Simulation summary

Calculations on Mo on Cu's site next to a vacancy of Cu in Cu (Fm-3m) (in the lowest form on its migration path) with RPBE (remark: a rival form or path lies close; the same calculation in PBEsol missed its lab check) yield a relaxation volume of 0.9 Å³.
Calculations on a Cᵢ center in diamond cubic silicon (Fd-3m) (ground-state configuration in each charge state) with DD-r²SCAN yield a relaxation volume (charge +1, Fermi level at the valence band top) of 9.6 Å³, a relaxation volume (charge +1, Fermi level at the conduction band bottom) of 6.8 Å³, a slope of the formation energy with tensile biaxial strain in the (001) plane (charge +1, Fermi level at the valence band top, minimum over orientations) of -154 meV/%, a slope of the formation energy with tensile biaxial strain in the (001) plane (charge +1, Fermi level at the valence band top, maximum over orientations) of 83 meV/%, a slope of the formation energy with tensile strain under uniaxial stress along [110] (charge +1, Fermi level at the valence band top, minimum over orientations) of -72 meV/% and a slope of the formation energy with tensile strain under uniaxial stress along [110] (charge +1, Fermi level at the valence band top, maximum over orientations) of 92 meV/%.
With DD-r²SCAN, we obtain for F on C's site next to a vacancy of Si in 4H-SiC (P63mc) (in its lowest form at each charge) (remark: not checked against measurements) a relaxation volume (charge 0) of 3.5 Å³, a slope of the formation energy with tensile biaxial strain in the (001) plane (charge 0) of -58 meV/%, a slope of the formation energy with tensile strain under uniaxial stress along [100] (charge 0, minimum over orientations) of -44 meV/% and a slope of the formation energy with tensile strain under uniaxial stress along [100] (charge 0, maximum over orientations) of 10 meV/%.
Calculations on a Zrᵢ center in hexagonal lanthanum oxide (P-3m1) (in the most stable geometry along its diffusion pathway) with DFT (PBEsol) (remark: not checked against measurements) yield a relaxation volume (charge +4, Fermi level at the valence band top) of 38.4 Å³ and a relaxation volume (charge +4, Fermi level at the conduction band bottom) of 39.8 Å³.
Calculations on a Fᵢ center in titanium disilicide (Fddd) (a shortest, b intermediate, c longest) with r2SCAN meta-GGA (remark: a host atom left its site as it relaxed) yield a relaxation volume (192-site supercell) of 14.9 Å³, a distance from the defect atom to the nearest Si atom of 1.73 Å and a Bader charge of the F defect atom of -0.95 e.
Calculations on a Znᵢ center in α-quartz silica (in the most stable geometry along its diffusion pathway) with HSE06 hybrid DFT (remark: a rival form or path lies close; not checked against measurements) yield a relaxation volume (charge 0) of 26.0 Å³.
With HSE06 hybrid DFT, we obtain for the Oᵢ–Ti_Hf pair in baddeleyite-type hafnium oxide (ground-state configuration in each charge state) (remark: not checked against measurements) a relaxation volume (charge 0) of -3.3 Å³, a slope of the formation energy with tensile biaxial strain in the (001) plane (charge 0) of 84 meV/% and a slope of the formation energy with tensile strain under uniaxial stress along [100] (charge 0) of 64 meV/%.
Calculations on C trapped at a vacancy in Ta (Im-3m) (C next to 6 Ta) with r2SCAN meta-GGA (remark: rough, from a coarse k-mesh) yield a relaxation volume of -1.0 Å³.
Calculations on a Cᵢ center in rutile germanium dioxide (in the most stable geometry along its diffusion pathway) with HSE06 hybrid DFT (remark: not checked against measurements) yield a relaxation volume (charge +2, Fermi level at the valence band top) of 10.9 Å³ and a relaxation volume (charge +2, Fermi level at the conduction band bottom) of 27.8 Å³.
Calculations on a V_Al center in titanium trialuminide (I4/mmm) (Al sublattice 4d, Strukturbericht D0_22) with r2SCAN meta-GGA yield a relaxation volume (256-site supercell) of -2.1 Å³ and a distance from the vacant site to the nearest Al atom of 2.67 Å.
Calculations on Ta on W's site in W (Im-3m) with r2SCAN meta-GGA (remark: the same calculation in PBEsol missed its lab check) yield a relaxation volume of 1.6 Å³, a slope of the formation energy with tensile biaxial strain in the (110) plane of -38 meV/% and a slope of the formation energy with tensile strain under uniaxial stress along [100] of -15 meV/%.
With HSE06 hybrid DFT, we obtain for a F_O center in cubic indium oxide (ground-state configuration in each charge state) (remark: not checked against measurements) a relaxation volume (charge +1, Fermi level at the valence band top) of 2.1 Å³, a relaxation volume (charge +1, Fermi level at the conduction band bottom) of 8.1 Å³, a slope of the formation energy with tensile biaxial strain in the (001) plane (charge +1, Fermi level at the valence band top, minimum over orientations) of -29 meV/%, a slope of the formation energy with tensile biaxial strain in the (001) plane (charge +1, Fermi level at the valence band top, maximum over orientations) of -17 meV/%, a slope of the formation energy with tensile strain under uniaxial stress along [110] (charge +1, Fermi level at the valence band top, minimum over orientations) of -20 meV/% and a slope of the formation energy with tensile strain under uniaxial stress along [110] (charge +1, Fermi level at the valence band top, maximum over orientations) of 3 meV/%.
Calculations on Ag on C's site in C (Fd-3m) (in its lowest form at each charge) with HSE06 hybrid DFT (remark: the spin is unsure) yield a relaxation volume (charge -1, Fermi level at the valence band top) of 14.2 Å³, a relaxation volume (charge -1, Fermi level at the conduction band bottom) of 13.3 Å³, a slope of the formation energy with tensile biaxial strain in the (001) plane (charge -1, Fermi level at the valence band top) of -732 meV/%, a slope of the formation energy with tensile strain under uniaxial stress along [110] (charge -1, Fermi level at the valence band top, minimum over orientations) of -409 meV/% and a slope of the formation energy with tensile strain under uniaxial stress along [110] (charge -1, Fermi level at the valence band top, maximum over orientations) of -316 meV/%.
Calculations on a Ti_In center in zinc blende indium phosphide (F-43m) (ground-state configuration in each charge state) with HSE06 hybrid DFT yield a relaxation volume (charge +1, Fermi level at the valence band top) of -6.5 Å³, a relaxation volume (charge +1, Fermi level at the conduction band bottom) of 7.6 Å³, a slope of the formation energy with tensile biaxial strain in the (001) plane (charge +1, Fermi level at the valence band top) of 26 meV/% and a slope of the formation energy with tensile strain under uniaxial stress along [110] (charge +1, Fermi level at the valence band top) of 13 meV/%.
Calculations on interstitial Pd in Pd2Al3 (P-3m1) (in an open site, not as a dumbbell, lowest such form found) with r2SCAN meta-GGA yield a relaxation volume (135-site supercell) of 5.3 Å³ and a Bader charge of the interstitial Pd atom of -1.48 e.
With r2SCAN meta-GGA, we obtain for a Cr_Ta center in cubic tantalum carbide (remark: not checked against measurements) a relaxation volume of -2.6 Å³, a local moment on the solute of 2.4 μB, a change in the total moment from the defect of 2.1 μB, a slope of the formation energy with tensile biaxial strain in the (001) plane of 89 meV/% and a slope of the formation energy with tensile strain under uniaxial stress along [100] of 38 meV/%.